Calculated properties

Crystal  Space group  Case  Functional  Remark  Result
Cu3Au-type PdCu₃  -  antimony incorporated on the palladium sublattice, 1 of 8 replaced  PBEsol  -  density of states N(E) averaged over approximately EF ± 0.4 eV 0.309 states/eV per atom
Ag2 Cl3 Rb1  Immm  (010) surface, t_film = 8.2 Å  SCAN+rVV10  -  VBM depth below vacuum 5.97 eV
Mo2V2S3Te5  P3m1  neutral Mo vacancy (site 1 of 2), 36-atom cell, from the pure elements  PET-OMat-S (machine-learned potential)  doubtful: it includes the strain energy of another functional's geometry  formation energy 3.28 eV
Cu2 Ga9 Sc3  C2/m  zirconium incorporated on the scandium sublattice (next to 2 Cu and 10 Ga), 1 of 6 replaced  PET-OMat-S (machine-learned potential)  -  energy of substitution 0.26 eV
Ag2 Cu1  P4/nmm  platinum incorporated on the silver sublattice (13-fold site), 1 of 16 replaced  SCAN+rVV10  doubtful: it includes the strain energy of another functional's geometry  energy of substitution -0.46 eV
Ba1 Pb4 S1 Te4  Immm  -  HSE06  -  D_calc 7.284 g/cm^3; avg. NN distance rNN 3.199 Å; lattice constant a 4.609 Å; b 6.473 Å; c-axis lattice parameter 23.05 Å; average bond length from Te to its 6 closest atoms 3.283 Å
Ta2Ru5As  Pbam  Nb substituting for Ta, 1 in 8  PBEsol  -  density of states N(E) averaged over approximately EF ± 0.4 eV 0.499 states/eV per atom
Mg2 Pd5 Y1  I4/mmm  indium incorporated on the magnesium sublattice, 1 of 8 replaced  HSEsol  -  density of states N(E) averaged over approximately EF ± 0.4 eV 0.265 states/eV per atom
In2 La3  Immm  -  mBEEF  -  density of states N(E) averaged over approximately EF ± 0.2 eV 0.778 states/eV per atom
As2 Be1  P2₁/c  (100) surface, t_film = 8.4 Å  optB86b-vdW  -  VBM depth below vacuum 5.07 eV
Mo2 S10 Sn2 W1  P1  bismuth incorporated on the tin sublattice, 1 of 4 replaced  r2SCAN+rVV10  -  lattice constant a 5.715 Å; b 6.412 Å; c-axis lattice parameter 9.300 Å; average distance from the impurity site to the 6 nearest atoms 2.766 Å; relative change in volume per atom 1.666 %
ThS2  Fm-3m  (311) surface, 11.9 Å film  SevenNet-l3i5 (machine-learned potential)  -  surface energy σ 0.69 J/m²